Computed values

At the DD-r2SCAN level, an Ag-for-In substitution (Ag<sub>In</sub>) in cubic indium sesquioxide (on the In site with 6 O neighbours at a mean 2.18 Å, net spin 0 μB at charge +2 and 1 μB at charge +1) (remark: a lower electronic state was found; such values missed their lab check) shows a vertical luminescence energy for conduction-band electron capture, initial defect charge +2 of 1.68 eV.
According to r²SCAN, a Ta-for-Hf substitution (Ta<sub>Hf</sub>) in HfZrO<sub>4</sub> (hafnium zirconate) (Pc) (net spin 2 μB at charge -1 and 1 μB at charge -2) (remark: one charge is never the lowest (negative U); the host also self-traps holes; such energies were too low in their lab check) has a vertical emission energy for recombination of a valence band hole with the defect in charge state -2 of 2.91 eV.
According to DD-r2SCAN, a Bi-for-Ga substitution (Bi<sub>Ga</sub>) in monoclinic gallia (on the Ga site with 6 O neighbours at a mean 2.00 Å, net spin 0 μB at charge +2 and 1 μB at charge +1) (remark: such values missed their lab check) has a vertical luminescence energy for conduction-band electron capture, initial defect charge +2 of 1.47 eV and a vertical photoionization energy for electron emission from charge state +1 of 4.10 eV.
According to r²SCAN, La on Al's site next to a vacancy of O in alpha-Al2O3 (R-3c) (net spin 1 μB at charge +1 and 0 μB at charge 0) (remark: such energies were too low in their lab check) has a vertical luminescence energy for conduction-band electron capture, initial defect charge +1 of 1.76 eV, a vertical photoionization energy for electron emission from charge state 0 of 4.54 eV, a vertical emission energy for recombination of a valence band hole with the defect in charge state 0 of 2.61 eV and a vertical photoionization energy for hole emission from charge state +1 of 5.39 eV.
According to HISS, a La-for-Hf substitution (La<sub>Hf</sub>) in polar orthorhombic hafnium dioxide (Pca2<sub>1</sub>) (net spin 2 μB at charge +1 and 1 μB at charge 0, in a metastable form at charge 0) (remark: the same atoms are lower as another defect; such values missed their lab check) has a vertical luminescence energy for conduction-band electron capture, initial defect charge +1 of 4.21 eV and a vertical photoionization energy for hole emission from charge state +1 of 2.76 eV.
According to DD-r2SCAN, a defect pair of a C-for-Si substitution and a Hf-for-Si substitution (C<sub>Si</sub>–Hf<sub>Si</sub>) in β-trisilicon tetranitride (net spin 0 μB at charge -2 and 1 μB at charge -3) (remark: it has rearranged away from the named sites; such values missed their lab check) has a vertical luminescence energy for conduction-band electron capture, initial defect charge -2 of 0.86 eV, a vertical photoionization energy for electron emission from charge state -3 of 2.73 eV, a vertical emission energy for recombination of a valence band hole with the defect in charge state -3 of 4.22 eV and a vertical photoionization energy for hole emission from charge state -2 of 6.09 eV.
According to DD-r2SCAN, a F-for-S substitution (F<sub>S</sub>) in 2H-molybdenum(IV) sulfide (P6<sub>3</sub>/mmc) (net spin 0 μB at charge +1 and 1 μB at charge 0) (remark: such values missed their lab check) has a vertical luminescence energy for conduction-band electron capture, initial defect charge +1 of 0.51 eV, a vertical photoionization energy for electron emission from charge state 0 of 1.19 eV, a vertical emission energy for recombination of a valence band hole with the defect in charge state 0 of 0.18 eV and a vertical photoionization energy for hole emission from charge state +1 of 0.86 eV.
According to DD-r2SCAN, a Na-for-Ca substitution (Na<sub>Ca</sub>) in alpha-calcium difluoride (net spin 2 μB at charge +1 and 1 μB at charge 0) (remark: such values missed their lab check) has a vertical luminescence energy for conduction-band electron capture, initial defect charge +1 of 6.24 eV, a vertical photoionization energy for electron emission from charge state 0 of 12.62 eV, a vertical emission energy for recombination of a valence band hole with the defect in charge state 0 of 0.14 eV and a vertical photoionization energy for hole emission from charge state +1 of 6.52 eV.